{"compound": "CaCu4Au", "space_group": "P-6m2", "method": "r2SCAN meta-GGA", "magnetization M [Bohr magnetons per atom]": 0.00}
{"compound": "La8Mg", "space_group": "I4/mmm", "method": "DFT (PBEsol)", "magnetization M [Bohr magnetons per atom]": 0.00}
{"compound": "H5P2Pd12", "space_group": "Pmm2, no. 25", "system": "spin-orbit: if heavy", "method": "isotropic Eliashberg theory in r2SCAN", "isotropic Eliashberg Tc [K]": 3.8}
{"compound": "Al2BeN4Si", "space_group": "I-4, no. 82", "method": "r2SCAN+rVV10", "B0 [GPa]": 224}
{"compound": "BLiO2", "space_group": "Cmc21, no. 36", "method": "r2SCAN meta-GGA", "formation energy [eV atom⁻¹]": -2.54, "observed": "BLiO2 (P21/c): formation enthalpy -1032.2 kJ/mol (298.15 K)"}
{"compound": "MgN2Ti", "space_group": "Pnma, no. 62", "method": "HSE06 hybrid DFT", "magnetization M [Bohr magnetons per atom]": 0.00}
{"compound": "MgN3Ti2", "space_group": "P-3m1, no. 164", "method": "r2SCAN meta-GGA", "volumetric mass density [g/cm^3]": 4.65, "formation energy with respect to competing phases [meV/atom]": 1, "E_coh [eV atom⁻¹]": 5.94, "DOS(EF) [per eV per atom]": 0.24}
{"compound": "LiMoO2", "space_group": "R-3m", "method": "r2SCAN+U, Reuss's bound at 300 K", "B_Reuss at room temperature at the r2SCAN+U level [GPa]": 91.0}